DFT results

Within CCSD(T)//ωB97X-D3(BJ), the gas-phase dissociation Zn(NHMe)2 → Zn(NHMe) + NHMe (remark: not checked against measurements) is found to have a bond dissociation energy at 0 K of 3.46 eV.
the gas-phase dissociation SnCl3(OCH2CF3) → SnCl2(OCH2CF3) + Cl was studied in ωB97M-V//ωB97X-D3(BJ) (remark: not checked against measurements), where its bond dissociation energy at 0 K equals 3.54 eV.
the gas-phase dissociation GaMeEt → GaMe + C2H5 was studied in ωB97M-V//ωB97X-D3(BJ) (remark: not checked against measurements), where its bond dissociation energy at 0 K equals 1.15 eV.
the gas-phase dissociation Ni(acac)2 → Ni(acac) + acac (acac: acetylacetonato) was studied in r2SCAN-D4//ωB97X-D3(BJ) (remark: not checked against measurements; a ground state's spin is unsure), where its bond dissociation energy at 0 K equals 4.11 eV.
the gas-phase dissociation FeCl(CO)2 → FeCl(CO) + CO was studied in r2SCAN-D4//ωB97X-D3(BJ) (remark: not checked against measurements; a ground state's spin is unsure), where its bond dissociation energy at 0 K equals 1.06 eV.
Within B2GP-PLYP-D3(BJ)//ωB97X-D3(BJ), the reaction RuH2F2(g) → RuH2F(g) + F(g) (remark: not checked against measurements; a species has a lower, rearranged form) is found to have a bond dissociation energy at 0 K of 4.86 eV.
the gas-phase dissociation GaMe(NH2) → Ga(NH2) + CH3 was studied in B2GP-PLYP-D3(BJ)//ωB97X-D3(BJ) (remark: not checked against measurements), where its bond dissociation energy at 0 K equals 1.08 eV.
Within PBE0-D3(BJ)//ωB97X-D3(BJ), the gas-phase dissociation Mo(C6H6)(CO)3 → Mo(CO)3 + C6H6 (remark: not checked against measurements) is found to have a bond dissociation energy at 0 K of 2.56 eV.
the gas-phase dissociation RhCp(CO)(NCMe) → RhCp(CO) + MeCN (NCMe: acetonitrile) was studied in r2SCAN-D4//ωB97X-D3(BJ) (remark: not checked against measurements; a ground state's spin is unsure), where its bond dissociation energy at 0 K equals 1.52 eV.
the reaction AlBrI(g) → AlBr(g) + I(g) was studied in r2SCAN-D4//ωB97X-D3(BJ) (remark: not checked against measurements), where its bond dissociation energy at 0 K equals 1.93 eV.
cleavage of the AlH3–CO bond in gas-phase AlH3(CO) was studied in CCSD(T)//ωB97X-D3(BJ) (remark: not checked against measurements), where its bond dissociation energy at 0 K equals 0.40 eV.
Within r2SCAN-D4//ωB97X-D3(BJ), the gas-phase dissociation n-C4F9 → 1-C4F8 + F (parent molecule: nonafluorobutyl radical) (remark: not checked against measurements) is found to have a bond dissociation energy at 0 K of 2.65 eV.
Within ωB97M-V//ωB97X-D3(BJ), the reaction CHF2OCH3(g) → CH3OCF2(g) + H(g) (parent molecule: difluoromethyl methyl ether) (remark: not checked against measurements) is found to have a bond dissociation energy at 0 K of 4.40 eV.
the gas-phase dissociation CoCl2(SMe2) → CoCl(SMe2) + Cl was studied in r2SCAN-D4//ωB97X-D3(BJ) (remark: not checked against measurements), where its bond dissociation energy at 0 K equals 3.63 eV.
Within PBE0-D3(BJ)//ωB97X-D3(BJ), the gas-phase dissociation Bi(OMe)2 → Bi(OMe) + OCH3 (remark: not checked against measurements) is found to have a bond dissociation energy at 0 K of 2.06 eV.
Within B2GP-PLYP-D3(BJ)//ωB97X-D3(BJ), the gas-phase dissociation 2-C5F8 → CF3CCCF2CF2 + F (parent molecule: octafluoro-2-pentyne) (remark: not checked against measurements) is found to have a bond dissociation energy at 0 K of 5.21 eV.
Within r2SCAN-D4//ωB97X-D3(BJ), the gas-phase dissociation BCl2(NHMe) → BCl(NHMe) + Cl (remark: not checked against measurements) is found to have a bond dissociation energy at 0 K of 5.04 eV.
the reaction TaHCl2(g) → TaHCl(g) + Cl(g) was studied in r2SCAN-D4//ωB97X-D3(BJ) (remark: not checked against measurements; a ground state's spin is unsure), where its bond dissociation energy at 0 K equals 5.33 eV.
the gas-phase dissociation RhCp(CO)(PF3) → Rh(CO)(PF3) + Cp was studied in B2GP-PLYP-D3(BJ)//ωB97X-D3(BJ) (remark: not checked against measurements), where its bond dissociation energy at 0 K equals 4.18 eV.
the gas-phase dissociation Mg(iPr-amd)2 → Mg(iPr-amd) + iPr-amd (iPr-amd: N,N'-diisopropylacetamidinato) was studied in ωB97M-V//ωB97X-D3(BJ) (remark: not checked against measurements), where its bond dissociation energy at 0 K equals 4.68 eV.
Within r2SCAN-D4//ωB97X-D3(BJ), the reaction LuBr3(g) → LuBr2(g) + Br(g) (remark: not checked against measurements) is found to have a bond dissociation energy at 0 K of 4.62 eV.
Within PBE0-D3(BJ)//ωB97X-D3(BJ), the gas-phase dissociation NMe3 → NMe2 + CH3 (parent molecule: trimethylamine) (remark: not checked against measurements) is found to have a bond dissociation energy at 0 K of 3.16 eV.
the reaction B(O)H(g) → BH(g) + O(g) was studied in r2SCAN-D4//ωB97X-D3(BJ) (remark: not checked against measurements), where its bond dissociation energy at 0 K equals 9.85 eV.
the gas-phase dissociation Ru(C2Me2)(CO)3 → Ru(CO)3 + MeC≡CMe (C2Me2: 2-butyne) was studied in ωB97M-V//ωB97X-D3(BJ) (remark: not checked against measurements), where its bond dissociation energy at 0 K equals 1.84 eV.
Within r2SCAN-D4//ωB97X-D3(BJ), the gas-phase dissociation SiHF2Cl → SiHFCl + F (remark: not checked against measurements) is found to have a bond dissociation energy at 0 K of 6.66 eV.
Within r2SCAN-D4//ωB97X-D3(BJ), the gas-phase dissociation MoCl2(NCMe)2 → MoCl2(NCMe) + MeCN (NCMe: acetonitrile) (remark: not checked against measurements) is found to have a bond dissociation energy at 0 K of 0.54 eV.
Within B2GP-PLYP-D3(BJ)//ωB97X-D3(BJ), the gas-phase dissociation InH2(tBu) → InH(tBu) + H (remark: not checked against measurements) is found to have a bond dissociation energy at 0 K of 2.84 eV.
the gas-phase dissociation AsH2Me → AsH2 + CH3 was studied in ωB97M-V//ωB97X-D3(BJ) (remark: not checked against measurements), where its bond dissociation energy at 0 K equals 2.64 eV.
the gas-phase dissociation Ir(Me-amd)(C2H4)2 → Ir(Me-amd)(C2H4) + C2H4 (Me-amd: N,N'-dimethylacetamidinato) was studied in ωB97M-V//ωB97X-D3(BJ) (remark: not checked against measurements), where its bond dissociation energy at 0 K equals 2.05 eV.
the gas-phase dissociation Mo(NtBu)2(OH)2 → Mo(NtBu)2(OH) + OH was studied in r2SCAN-D4//ωB97X-D3(BJ) (remark: not checked against measurements), where its bond dissociation energy at 0 K equals 4.42 eV.
Within B2GP-PLYP-D3(BJ)//ωB97X-D3(BJ), the reaction ZrCl4(OH2)(g) → ZrCl3(OH2)(g) + Cl(g) (remark: not checked against measurements) is found to have a bond dissociation energy at 0 K of 4.81 eV.
the gas-phase dissociation AlMe(iPr) → Al(iPr) + CH3 was studied in B2GP-PLYP-D3(BJ)//ωB97X-D3(BJ) (remark: not checked against measurements), where its bond dissociation energy at 0 K equals 1.86 eV.